Calculated properties

The ligand transfer O* + POCl3 → O-POCl2* + Cl*, which hands Cl to a top Si atom (originally bonded to 4 O) on a-SiO₂ carrying 1.4 free OH nm⁻² (surface area of 1.45 nm² per cell) was studied in ωB97M-V//r²SCAN+rVV10 (remark: not checked against measurements; one patch of a glass that a learned potential made; the site is in a strained three-membered ring; the surface is metastable, as it has a lower form), where its adsorption energy before reaction (negative if bound) equals -0.89 eV and its reaction energy (from the separated reactants to the product) equals -2.08 eV.
The reaction Ge-H* + AlMe3 → Ge-AlMe2* + CH4 (ligand exchange on a hydrogen-ended surface) on H-terminated Ge(111) with one H per top-layer Ge atom (A = 1.25 nm² per surface cell) was studied in ωB97M-V//r²SCAN+rVV10 with a CCSD(T) cluster correction (remark: not checked against measurements), where its adsorption energy before reaction (negative if bound) equals -0.46 eV, its reaction energy (from the separated reactants to the separated products) equals -0.95 eV, its reaction energy (from the separated reactants to the adsorbed products, before desorption) equals -1.14 eV and its desorption energy of the gaseous product equals 0.18 eV.
Within HSE06-D3(BJ)//r²SCAN+rVV10, the etch step PF3(g) → F (on 1 Al) + PF2 (on 1 Al and 1 O), with the surface's Al-O parted (PF3 breaking its P-F bond) on clean (0001) face of α-phase Al₂O₃ (simulation cell of 1.37 nm²) (remark: not checked against measurements) is found to have an adsorption energy before reaction (negative if bound) of -0.78 eV and a reaction energy (from the separated reactants to the product) of -1.91 eV.
The ligand transfer O* + MoF6 → O-MoF5* + F*, which hands F to a top Sn atom (originally bonded to 5 O) on clean rutile SnO₂(110) surface (surface area of 1.29 nm² per cell) was studied in HSE06-D3(BJ)//r²SCAN+rVV10 (remark: not checked against measurements; sensitive to the slab's thickness), where its adsorption energy before reaction (negative if bound) equals -1.58 eV, its reaction energy (from the separated reactants to the product) equals -2.11 eV and its reaction energy (from the separated reactants to the product, at the best site found) equals -2.47 eV.
The reaction AsH2C(CH3)3(g) → AsHC(CH3)3* + H* (dissociative adsorption) at the two atoms of one dimer (bare As and bare As) on bare GaAs(001)-β2(2×4) (top dimer, 2.55 nm² surface cell) was studied in r²SCAN+rVV10 (remark: not checked against measurements; the adsorbed state is at another site), where its adsorption energy before reaction (negative if bound) equals -1.16 eV.
Within r²SCAN+rVV10, the reaction O-GaEt2* + H2O → O-GaEt(OH)* + C2H6 (co-reactant's ligand exchange; following O-H* + GaEt3 → O-GaEt2* + C2H6; the grafted Ga is bonded to one O and one OH of the surface) on hydroxylated m-HfO₂(-111) with 2.3 terminal and 2.3 bridging OH groups per nm² (A = 1.31 nm² per surface cell) (remark: not checked against measurements) is found to have an adsorption energy before reaction (negative if bound) of -1.44 eV, a reaction energy (from the separated reactants to the separated products) of -1.64 eV, a reaction energy (from the separated reactants to the adsorbed products, before desorption) of -2.02 eV and a desorption energy of the gaseous product of 0.38 eV.
Within ωB97M-V//r²SCAN+rVV10, the ligand transfer F* + BCl3 → Cl* + BFCl2, which hands Cl to a top Cd atom (originally bonded to 7 F) on (111) CdF₂ surface (surface area of 1.50 nm² per cell) (remark: not checked against measurements) is found to have an adsorption energy before reaction (negative if bound) of -1.56 eV, a reaction energy (from the separated reactants to the separated products) of -1.38 eV, a reaction energy (from the separated reactants to the adsorbed products, before desorption) of -1.69 eV and a desorption energy of the gaseous product of 0.31 eV.
Within HSE06-D3(BJ)//r²SCAN+rVV10 with a CCSD(T) cluster correction, the reaction N-H* + AlH3(NMe3) → N-AlH2(NMe3)* + H2 (first ligand exchange) on β-Si3N4(0001) with 6.0 NH2 and 6.0 NH per nm² (1.50 nm² cell) (remark: not checked against measurements) is found to have an adsorption energy before reaction (negative if bound) of -0.85 eV, a reaction energy (from the separated reactants to the separated products) of -1.18 eV, a reaction energy (from the separated reactants to the adsorbed products, before desorption) of -1.24 eV and a desorption energy of the gaseous product of 0.06 eV.
Within RPBE//r²SCAN+rVV10, the reaction N-H* + InMe3 → N-InMe2* + CH4 (first ligand exchange) on GaN(10-10) slab whose top Ga atoms each carry one NH₂ and whose top N atoms each carry one H (in-plane supercell area of 0.99 nm²) (remark: not checked against measurements) is found to have an adsorption energy before reaction (negative if bound) of 0.16 eV, a reaction energy (from the separated reactants to the separated products) of -0.40 eV, a reaction energy (from the separated reactants to the separated products, at the best site found) of -0.66 eV, a reaction energy (from the separated reactants to the adsorbed products, before desorption) of -0.22 eV and a desorption energy of the gaseous product of -0.18 eV.
Within HSE06-D3(BJ)//r²SCAN+rVV10, the reaction O-H* + Ta(NMe2)5 → O-Ta(NMe2)4* + HNMe2 (first ligand exchange) on hydroxylated monoclinic ZrO₂(-111) with 2.3 singly coordinated (terminal) OH, 2.3 bridging OH and 2.3 H₂O per nm² (A = 1.33 nm² per surface cell) (remark: not checked against measurements) is found to have an adsorption energy before reaction (negative if bound) of -1.15 eV, a reaction energy (from the separated reactants to the separated products) of -0.92 eV, a reaction energy (from the separated reactants to the separated products, at the best site found) of -1.81 eV, a reaction energy (from the separated reactants to the adsorbed products, before desorption) of -1.50 eV and a desorption energy of the gaseous product of 0.58 eV.
Within HSE06-D3(BJ)//r²SCAN+rVV10 with a CCSD(T) cluster correction, the etch step (*C)3Si• + HF(g) → (*C)3SiF + H(g) (the dangling bond taking F from HF) on 4H-SiC(0001), with one H on each top Si atom (0.98 nm² cell) (remark: not checked against measurements; on the hexagonally stacked one of this polytype's two terraces) is found to have an adsorption energy before reaction (negative if bound) of -0.10 eV and a reaction energy (from the separated reactants to the separated products) of -0.73 eV.
The etch step (*Ge)2(*SiH)Ge• + CHF3(g) → (*Ge)2(*SiH)GeF + CHF2(g) (the dangling bond taking F from CHF3) on Si₀.₅Ge₀.₅(100)(2×1) with two H per dimer (one on each atom) (simulation cell of 1.22 nm²) was studied in HSE06-D3(BJ)//r²SCAN+rVV10 with a ωB97M-V cluster correction (remark: not checked against measurements; one random arrangement of the alloy), where its adsorption energy before reaction (negative if bound) equals -0.17 eV, its reaction energy (from the separated reactants to the separated products) equals 0.72 eV, its reaction energy (from the separated reactants to the adsorbed products, before desorption) equals 0.54 eV and its desorption energy of the gaseous product equals 0.18 eV.
The ligand transfer F* + TiCl4 → Cl* + TiFCl3, which hands Cl to a top Al atom (originally bonded to 5 F) on a-AlF₃ (surface area of 1.39 nm² per cell) was studied in rev-vdW-DF2//r²SCAN+rVV10 (remark: not checked against measurements; one site of one small amorphous model), where its adsorption energy before reaction (negative if bound) equals -0.65 eV, its reaction energy (from the separated reactants to the separated products) equals 0.12 eV, its reaction energy (from the separated reactants to the adsorbed products, before desorption) equals -0.63 eV and its desorption energy of the gaseous product equals 0.75 eV.
The reaction AlMe3 → AlMe2* + Me* (dissociative adsorption) on bare InAs(110) (1.57 nm² cell) was studied in ωB97M-V//r²SCAN+rVV10 (remark: not checked against measurements), where its adsorption energy before reaction (negative if bound) equals -1.22 eV, its reaction energy (from the separated reactants to the product) equals -1.17 eV and its reaction energy (from the separated reactants to the product, at the best site found) equals -1.08 eV.
Within RPBE//r²SCAN+rVV10, the reaction O-H* + AlMe3 → O-AlMe2* + CH4 (first ligand exchange) on hydroxylated (0001) surface of hexagonal La₂O₃ with 10.0 OH groups per nm² (A = 1.20 nm² per surface cell) (remark: not checked against measurements) is found to have an adsorption energy before reaction (negative if bound) of -1.08 eV.
Within r²SCAN+rVV10, the etch step *Ta + *OH + HI(g) → *Ta-I + H2O(g) (HI turning OH into H2O) on OH-terminated amorphous Ta₂O₅ (4.7 OH nm⁻²) (one Ta whose initial Ta–O distances are 1.86, 1.90, 1.93, 1.97, 2.16, 2.17 Å, in a 1.27 nm² cell) (remark: not checked against measurements; one patch of a glass that a learned potential made; the surface is metastable, as it has a lower form) is found to have an adsorption energy before reaction (negative if bound) of -0.49 eV, a reaction energy (from the separated reactants to the separated products) of -0.24 eV, a reaction energy (from the separated reactants to the separated products, at the best site found) of -0.44 eV and a reaction energy (from the separated reactants to the adsorbed products, before desorption) of -0.50 eV.
Within rev-vdW-DF2//r²SCAN+rVV10, the etch step (*Si)(*SiH)2SiH + NF2(g) → (*Si)(*SiH)2Si• + NHF2(g) (NF2• taking H) on Si(110) surface with each topmost Si atom bonded to one H atom (simulation cell of 1.25 nm²) (remark: not checked against measurements) is found to have an adsorption energy before reaction (negative if bound) of -0.11 eV, a reaction energy (from the separated reactants to the separated products) of 0.14 eV, a reaction energy (from the separated reactants to the adsorbed products, before desorption) of -0.11 eV and a desorption energy of the gaseous product of 0.25 eV.
Within rev-vdW-DF2//r²SCAN+rVV10, the etch step *Ru + *OH + HF(g) → *Ru-F + H2O(g) (HF turning OH into H2O; once the site has reacted with 1 HF) on bare RuO2(110) (1.18 nm² cell) (remark: not checked against measurements; its electronic state is in doubt; r2SCAN+rVV10's magnetism here may be an artefact) is found to have an adsorption energy before reaction (negative if bound) of -1.00 eV, a reaction energy (from the separated reactants to the separated products) of 1.23 eV, a reaction energy (from the separated reactants to the separated products, at the best site found) of 0.29 eV and a reaction energy (from the separated reactants to the adsorbed products, before desorption) of -0.98 eV.
The reaction Ga(C2H5)3(g) → Ga(C2H5)2* + C2H5* (dissociative adsorption; Ga(C2H5)2 goes to the N atom and C2H5 to the Al atom) at two top atoms that face each other across a trough (bare Al and bare N) on AlN(10-10) surface without adsorbates (A = 1.23 nm² per surface cell) was studied in r²SCAN+rVV10 (remark: not checked against measurements), where its adsorption energy before reaction (negative if bound) equals -2.64 eV and its reaction energy (from the separated reactants to the product) equals -2.36 eV.